First-principles data

Calculations on ordered PbCd2Se1.5Te1.5 in Cm, monoclinic (at 3 GPa) with PBEsol yield a theoretical smallest direct gap of 0.990 eV.
With HSE06, we obtain for C4H7I2NSe2 in Cc a theoretical smallest direct gap of 3.204 eV and a directionally averaged hole effective mass (harmonic mean) of 4.703 m_0.
With HSE06, we obtain for Mg4SiGe3P2As6 in P1 (-1.5% uniaxial strain along [001]) a theoretical smallest direct gap of 1.977 eV.
With LDA, we obtain for SrSc2ZrO6 in P4/mmm, tetragonal a theoretical smallest direct gap of 1.391 eV.